Computed values

Task: estimate the r2SCAN+rVV10 result for O6Pt3Tc (space group Cmmm).
Answer: heat of formation -0.68 eV per atom

Task: estimate the PBEsol result for Mg6O2SiSn (space group P4/mmm).
Answer: B0 80 GPa